| compound | space group | system | theory | adsorption energy E_ads of H at the r2SCAN level [eV] |
|---|---|---|---|---|
| CaNiH3 | Pm-3m | (100) surface | r2SCAN | -0.42 |